crystal  space group  method  result
Sr3CaS2O2  P4/mmm, No. 123  rSCAN  cell volume per atom 22.2 Å3/atom
Ca3Mg2Cu2As4  P-3m1, No. 164  r2SCAN+SOC  calculated band gap E_g 0.53 eV